Computed values

crystal; system; method; remark; result
rupture of the Hf-O bond in Hf(OH)₃-OZr(OH)₃, a doped or mixed HfO₂ cluster model, by H₃PO₄ (aq); explicit solvation by 3 further H2O, 1 mol dm⁻³ etchant, mechanism in which the metal first coordinates the new ligand; ωB97M-V/SMD//B3LYP-D4; "this method missed its lab check; includes the metal's uptake of water; the metal may hold too few waters; forms with a further bridge, which can be much lower, were left out"; "electronic energy change on forming the reactant complex from the isolated reactants -179.9 kJ/mol; electronic energy change from the separated reactants to the first transition state (forming the Hf-O bond) -172.6 kJ/mol; electronic energy of the third transition state (Hf–O bond breaking) with respect to the separated reactants -183.3 kJ/mol; electronic energy change from the isolated reactants to the product complex -208.1 kJ/mol"
the aqueous cleavage of the Sc-N bond of ScCl2(H2O)-NHSc(OH)2(H2O) (a cluster model of ScN) by HF2⁻; 3 further explicit waters, etchant at 1 mol/L, a path on which the metal first binds the new group; ωB97M-V/SMD//B3LYP-D4; "this method missed its lab check; includes the metal's uptake of water; the metal may hold too few waters; forms with a further bridge, which can be much lower, were left out"; "electronic energy change on forming the reactant complex from the isolated reactants -189.1 kJ/mol; electronic energy change from the separated reactants to the first transition state (forming the Sc-F bond) -162.0 kJ/mol; first-intermediate electronic energy (after the metal binds a new group other than water, before bond cleavage) referenced to the reactants at infinite separation -239.7 kJ/mol; electronic energy of TS2 (Sc–F bond formation) relative to separated reactants -200.7 kJ/mol; ΔEel of INT2 vs. separated reactants (scissile bond intact, new non-aqua ligand on the metal) -258.4 kJ/mol; electronic energy change from the isolated reactants to the product complex -315.6 kJ/mol"
aqueous cleavage of the Ge-Si bond of Ge(OH)-Si at a corner of a ten-atom cage cut from silicon and capped with H, as on a (111) face, with Si elsewhere (a cluster model of SiGe) by HF2⁻; adduct-free direct pathway, 1 M etchant, 3 added explicit waters; ωB97M-V/SMD//B3LYP-D4; this method missed its lab check; "electronic energy change on forming the reactant complex from the isolated reactants -43.8 kJ/mol; electronic energy of the transition state with respect to the isolated reactants, Ge-F bond forming while Ge-Si breaks with transfer of 2 H 104.1 kJ/mol; electronic energy change from the isolated reactants to the product complex -33.8 kJ/mol"
aqueous Ga(OH)₂(H₂O)-NHGa(OH)₂(H₂O) + HBr reaction (Ga–N cleavage, GaN cluster model); 3 extra explicit H2O, [preassociated etchant] = 1 M, via initial coordination of the entering group to the metal; ωB97M-V/SMD//B3LYP-D4; "this method missed its lab check; includes the metal's uptake of water; the metal may hold too few waters; forms with a further bridge, which can be much lower, were left out"; electronic energy change on forming the reactant complex from the isolated reactants -107.4 kJ/mol
aqueous Ge(OH)₃-OGe(OH)₃ + H₃PO₄ reaction (Ge–O cleavage, GeO₂ cluster model); 6 added explicit waters, c(etchant) = 1 mol/L, along the associative path; ωB97M-V/SMD//B3LYP-D4; this method missed its lab check; "electronic energy change on forming the reactant complex from the isolated reactants -75.7 kJ/mol; electronic energy change from the separated reactants to the first transition state (forming the Ge-O bond) -50.4 kJ/mol; first-intermediate (adduct) electronic energy relative to the free reactants -58.3 kJ/mol; TS2 electronic energy (H transfer, vs. free reactants) -54.2 kJ/mol; Eel(INT2, adduct) − Eel(separated reactants) -61.7 kJ/mol; electronic energy change from the isolated reactants to the product complex -79.1 kJ/mol"
wet-chemical step in which aqueous HF₂⁻ breaks the Si-Br bond on post-halogen-etch silicon (modeled as the cluster Si(SiH₃)₃-Br); 4 added explicit waters, c(etchant) = 1 mol/L, along the associative path; ωB97M-V/SMD//B3LYP-D4; this method missed its lab check; "electronic energy change on forming the reactant complex from the isolated reactants -39.9 kJ/mol; electronic energy of the intermediate adduct with respect to the isolated reactants -69.8 kJ/mol; electronic energy change from the isolated reactants to the product complex -98.4 kJ/mol"
OH⁻-mediated aqueous cleavage, with N(CH₃)₄⁺, of the Si-Si bond of Si(OH)-Si at a cage corner, in a ten-atom silicon cluster model capped with H mimicking a (111) face; 1 M pre-complexed etchant, +3 explicit H2O, direct reaction, no adduct formed; ωB97M-V/SMD//B3LYP-D4; this method missed its lab check; "electronic energy change on forming the reactant complex from the isolated reactants -93.3 kJ/mol; electronic energy of the first transition state relative to the separated reactants (Si-O forms, Si-Si breaks and H transfer) -21.5 kJ/mol; electronic energy of the intermediate (bond cleaved, new group on the center) relative to the separated reactants -67.7 kJ/mol; TS2 electronic energy (H transfer, vs. free reactants) -46.8 kJ/mol; electronic energy change from the isolated reactants to the product complex -160.4 kJ/mol"
aqueous oxidation of the Si-H bond of Si-H on the dimer of a nine-atom cage cut from Si(100) and capped with H (a cluster model of silicon) by H2O2 with F⁻; 3 extra waters included explicitly, relative to the preassociated etchant at 1 M, multistep oxidation path; ωB97M-V/SMD//B3LYP-D4; this method missed its lab check; "electronic energy change on forming the reactant complex from the isolated reactants -26.9 kJ/mol; Eel(TS1) − Eel(separated reactants) for Si–O bond formation with 2 H transfers 37.9 kJ/mol; electronic energy of the intermediate adduct with respect to the isolated reactants 21.8 kJ/mol; ΔEel of the second saddle point vs. separated reactants, H-O forms, Si-H breaks, O-O breaks and H transfer 87.1 kJ/mol; electronic energy change from the isolated reactants to the product complex -443.0 kJ/mol"
F⁻-induced Ge-H bond rupture in the Ge(SiH₃)₃-H cluster of SiGe, with NH₄⁺, in water; 1 M pre-complexed etchant, +3 explicit H2O, direct reaction, no adduct formed; ωB97M-V/SMD//B3LYP-D4; this method missed its lab check; "electronic energy change on forming the reactant complex from the isolated reactants -25.8 kJ/mol; electronic energy of the transition state relative to the separated reactants (Ge-F forms, Ge-H breaks and H transfer) 108.7 kJ/mol; electronic energy change from the isolated reactants to the product complex 20.3 kJ/mol"
silicon nitride wet-etch step in which water, aided by NH₃, cleaves the Si-N bond of the model cluster Si(NHSiH₃)₂(NH₂)-NH₂ in aqueous solution; 3 added explicit waters, c(etchant) = 1 mol/L, along the associative path; ωB97M-V/SMD//B3LYP-D4; this method missed its lab check; "electronic energy change on forming the reactant complex from the isolated reactants -40.3 kJ/mol; ΔEel(separated reactants → TS1, Si–O formation + H transfer) -5.3 kJ/mol; first-intermediate (adduct) electronic energy relative to the free reactants -19.8 kJ/mol; relative electronic energy of TS2 (2 H transfers, separated reactants as zero) -8.8 kJ/mol; Eel(INT2, adduct) − Eel(separated reactants) -71.7 kJ/mol; electronic energy of the third transition state (Si–N bond breaking) with respect to the separated reactants -64.6 kJ/mol"
the aqueous cleavage of the Si-O bond of Si(CH3)(OH)2-OSi(OH)3 (a cluster model of a low-k organosilicate) by H2PO4⁻; 3 further explicit waters, etchant at 1 mol/L, associative path; ωB97M-V/SMD//B3LYP-D4; this method missed its lab check; "electronic energy change on forming the reactant complex from the isolated reactants -88.4 kJ/mol; electronic energy change from the separated reactants to the first transition state (forming the Si-O bond) -29.3 kJ/mol; electronic energy of the intermediate adduct with respect to the isolated reactants -34.4 kJ/mol; electronic energy of the second transition state (Si–O bond breaking with hydrogen transfer) with respect to the isolated reactants 0.8 kJ/mol; electronic energy change from the isolated reactants to the product complex -73.7 kJ/mol"
Ge-Ge bond cleavage in Ge(GeH₃)(OH)₂-GeH₃ (a cluster model of germanium) by HF₂⁻ in aqueous solution; associative path, 1 extra explicit water, 1 M etchant; ωB97M-V/SMD//B3LYP-D4; "this method missed its lab check; with so few waters the separated reactants lie too high, so the etchant seems too reactive"; "electronic energy change on forming the reactant complex from the isolated reactants -40.3 kJ/mol; electronic energy change from the separated reactants to the first transition state (forming the Ge-F bond) -1.9 kJ/mol; first-intermediate (adduct) electronic energy relative to the free reactants -20.4 kJ/mol; electronic energy of the second transition state (Ge–Ge bond breaking) with respect to the isolated reactants 53.6 kJ/mol; electronic energy of the second intermediate (bond cleaved, new group on the central atom) relative to the separated reactants 55.1 kJ/mol; electronic energy change from the separate reactants to transition state 3 (2 hydrogen transfers) 78.3 kJ/mol"